Formula  Case  Method  Remark  Mean adsorption energy per adsorbate (negative if bound) (0.8 per nm²) [eV]  Mean adsorption energy per adsorbate (negative if bound) (2.5 per nm²) [eV]  Mean adsorption energy per adsorbate (negative if bound) (3.3 per nm²) [eV]  Mean adsorption energy per adsorbate (negative if bound) (5.0 per nm²) [eV]  Mean adsorption energy per adsorbate (negative if bound) (5.8 per nm²) [eV]  Mean adsorption energy per adsorbate (negative if bound) (6.7 per nm²) [eV]
an adlayer of MoO2 on Mo(111)  1.2 nm² cell  r2SCAN+rVV10//rev-vdW-DF2  not checked against measurements  -7.72  -7.87  -7.69  -7.56  -7.22  -6.96